Computed values

an added Cl atom at a regular Si-Si bond near the Si4O5N2/Si(001) interface (depth in Si = 1.0 Å, relative to interface 1) was studied in r2SCAN meta-GGA (remark: one site in one model; the passivant doesn't stay bonded at the defect; not checked against measurements), where its binding energy (positive if bound) relative to a free Cl atom (Fermi level at mid-gap of Si) equals 2.11 eV and its binding energy (positive if bound) relative to a free Cl atom (Fermi level at the CBM of Si) equals 2.49 eV.